DFT results

electron-induced loss of a singly charged chlorine cation from gas-phase BCl2(NSi2H6) leaving neutral BCl(NSi2H6) and 2 free electrons by CCSD(T)//ωB97X-D3(BJ) (remark: not checked against measurements) -> reaction threshold energy from thermochemistry at 0 K 18.00 eV
gas-phase dissociative electron attachment e⁻ + CF3CF2CHF2 → n-C3F7⁻ + H, parent molecule: 1,1,1,2,2,3,3-heptafluoropropane by PBE0-D3(BJ)//ωB97X-D3(BJ) (remark: not checked against measurements) -> reaction threshold energy from thermochemistry at 0 K 2.41 eV
gas-phase ion-pair formation e⁻ + InMe2(NEt2) → InMe(NEt2)⁺ + CH3⁻ + e⁻ by ωB97M-V//ωB97X-D3(BJ) (remark: not checked against measurements) -> reaction threshold energy from thermochemistry at 0 K 8.37 eV
the gas-phase ion-pair formation e⁻ + GeMe2(OH)2 → GeMe(OH)2⁺ + CH3⁻ + e⁻ by ωB97M-V//ωB97X-D3(BJ) (remark: not checked against measurements) -> reaction threshold energy from thermochemistry at 0 K 10.28 eV
the gas-phase dissociative ionization e⁻ + SiCl2(py) → SiCl2 + pyridine⁺ + 2 e⁻, py: pyridine by r2SCAN-D4//ωB97X-D3(BJ) (remark: not checked against measurements) -> reaction threshold energy from thermochemistry at 0 K 9.89 eV
the gas-phase dissociative ionization e⁻ + BEt2 → BEt⁺ (rearranged) + C2H5 + 2 e⁻ by B2GP-PLYP-D3(BJ)//ωB97X-D3(BJ) (remark: not checked against measurements) -> reaction threshold energy from thermochemistry at 0 K 11.51 eV
gas-phase dissociative ionization e⁻ + MoCp2F2 → MoCp2F + F⁺ + 2 e⁻ by ωB97M-V//ωB97X-D3(BJ) (remark: not checked against measurements) -> reaction threshold energy from thermochemistry at 0 K 21.32 eV
dissociative ionization of gas-phase WFCl5 by electron impact to give WCl5⁺ + F + 2e⁻ by r2SCAN-D4//ωB97X-D3(BJ) (remark: not checked against measurements) -> reaction threshold energy from thermochemistry at 0 K 12.48 eV
the gas-phase ion-pair formation e⁻ + n-C6H14 → nPr⁺ (rearranged) + nPr⁻ + e⁻, parent molecule: hexane by PBE0-D3(BJ)//ωB97X-D3(BJ) (remark: not checked against measurements) -> reaction threshold energy from thermochemistry at 0 K 10.97 eV
gas-phase ion-pair formation e⁻ + SeMe(SH) → Se(SH)⁻ + CH3⁺ + e⁻ by B2GP-PLYP-D3(BJ)//ωB97X-D3(BJ) (remark: not checked against measurements) -> reaction threshold energy from thermochemistry at 0 K 10.19 eV
dissociative ionization of gas-phase BClBr2 by electron impact to give BBr2⁺ + Cl + 2e⁻ by ωB97M-V//ωB97X-D3(BJ) (remark: not checked against measurements) -> reaction threshold energy from thermochemistry at 0 K 12.14 eV
gas-phase dissociative ionization e⁻ + Fe(C2Me2)(CO)3 → Fe(C2Me2)(CO)2⁺ + CO + 2 e⁻, C2Me2: 2-butyne by PBE0-D3(BJ)//ωB97X-D3(BJ) (remark: not checked against measurements) -> reaction threshold energy from thermochemistry at 0 K 7.93 eV
dissociative electron attachment to gas-phase BH(OH)2 producing BH(OH)⁻ and OH by PBE0-D3(BJ)//ωB97X-D3(BJ) (remark: not checked against measurements) -> reaction threshold energy from thermochemistry at 0 K 6.26 eV
gas-phase dissociative electron attachment e⁻ + nPrCHO → CH2CH2CHO + CH3⁻, parent molecule: butanal by CCSD(T)//ωB97X-D3(BJ) (remark: not checked against measurements) -> reaction threshold energy from thermochemistry at 0 K 3.71 eV
gas-phase dissociative ionization e⁻ + GaMe(tBu) → GaMe⁺ + tBu + 2 e⁻ by CCSD(T)//ωB97X-D3(BJ) (remark: not checked against measurements) -> reaction threshold energy from thermochemistry at 0 K 8.88 eV
Si(CF3)Cl2⁻ formation by electron attachment to gas-phase Si(CF3)Cl3 with loss of a neutral chlorine atom by PBE0-D3(BJ)//ωB97X-D3(BJ) (remark: not checked against measurements) -> reaction threshold energy from thermochemistry at 0 K 1.73 eV
gas-phase CO⁺ formation via e⁻ + SnH2(CO) → SnH2 + CO⁺ + 2e⁻ by B2GP-PLYP-D3(BJ)//ωB97X-D3(BJ) (remark: not checked against measurements) -> reaction threshold energy from thermochemistry at 0 K 14.47 eV
NiF⁻ formation by electron attachment to gas-phase NiOF with loss of a neutral oxygen atom by B2GP-PLYP-D3(BJ)//ωB97X-D3(BJ) (remark: not checked against measurements; a ground state's spin is unsure) -> reaction threshold energy from thermochemistry at 0 K 2.97 eV
the gas-phase dissociative electron attachment e⁻ + PHF → PH⁻ + F by r2SCAN-D4//ωB97X-D3(BJ) (remark: not checked against measurements) -> reaction threshold energy from thermochemistry at 0 K 3.70 eV
vapor-phase ion-pair formation reaction [InI3]2 + e⁻ → [InI3]⁺ + [InI3]⁻ + e⁻ by B2GP-PLYP-D3(BJ)//ωB97X-D3(BJ) (remark: not checked against measurements) -> reaction threshold energy from thermochemistry at 0 K 8.01 eV
electron-induced loss of a singly charged chlorine cation from gas-phase HfCl4(C2H4) leaving neutral HfCl3(C2H4) and 2 free electrons by r2SCAN-D4//ωB97X-D3(BJ) (remark: not checked against measurements) -> reaction threshold energy from thermochemistry at 0 K 17.05 eV
gas-phase ion-pair formation e⁻ + ZnMeBr → ZnBr⁻ + CH3⁺ + e⁻ by r2SCAN-D4//ωB97X-D3(BJ) (remark: not checked against measurements) -> reaction threshold energy from thermochemistry at 0 K 10.97 eV
formation of the MoCl4⁺/Cl⁻ ion pair in electron collisions with free MoCl5 molecules by r2SCAN-D4//ωB97X-D3(BJ) (remark: not checked against measurements) -> reaction threshold energy from thermochemistry at 0 K 7.12 eV
electron-induced dipolar dissociation (DD) of an isolated Al(AsH3) molecule into [AsH3]⁺ and Al⁻ by r2SCAN-D4//ωB97X-D3(BJ) (remark: not checked against measurements) -> reaction threshold energy from thermochemistry at 0 K 9.46 eV
formation of the SiCl2I⁺/H⁻ ion pair in electron collisions with free SiHCl2I molecules by r2SCAN-D4//ωB97X-D3(BJ) (remark: not checked against measurements) -> reaction threshold energy from thermochemistry at 0 K 10.57 eV
gas-phase DI process e⁻ + Ru(CO)4(PF3) → 2e⁻ + Ru(CO)3(PF3)⁺ + CO by B2GP-PLYP-D3(BJ)//ωB97X-D3(BJ) (remark: not checked against measurements) -> reaction threshold energy from thermochemistry at 0 K 9.38 eV
gas-phase dissociative electron attachment e⁻ + BH2(SMe) → BH2⁻ + SMe by PBE0-D3(BJ)//ωB97X-D3(BJ) (remark: not checked against measurements; a ground state's spin is unsure) -> reaction threshold energy from thermochemistry at 0 K 4.32 eV
electron-induced loss of a singly charged chlorine cation from gas-phase PH2Cl leaving neutral PH2 and 2 free electrons by CCSD(T)//ωB97X-D3(BJ) (remark: not checked against measurements) -> reaction threshold energy from thermochemistry at 0 K 16.15 eV
gas-phase ion-pair formation e⁻ + AsMe2Ph → AsMe2⁺ + Ph⁻ + e⁻ by PBE0-D3(BJ)//ωB97X-D3(BJ) (remark: not checked against measurements) -> reaction threshold energy from thermochemistry at 0 K 10.08 eV
gas-phase dissociative electron attachment e⁻ + GeMe3F → GeMe2F + CH3⁻ by B2GP-PLYP-D3(BJ)//ωB97X-D3(BJ) (remark: not checked against measurements) -> reaction threshold energy from thermochemistry at 0 K 3.48 eV
the gas-phase dissociative electron attachment e⁻ + Cu(NH2)(acac) → Cu(acac)⁻ + NH2, acac: acetylacetonato by B2GP-PLYP-D3(BJ)//ωB97X-D3(BJ) (remark: not checked against measurements; the double hybrid and the other functionals disagree) -> reaction threshold energy from thermochemistry at 0 K 1.40 eV
electron-induced loss of a singly charged chlorine cation from gas-phase MoCl4(OH) leaving neutral MoCl3(OH) and 2 free electrons by r2SCAN-D4//ωB97X-D3(BJ) (remark: not checked against measurements) -> reaction threshold energy from thermochemistry at 0 K 15.52 eV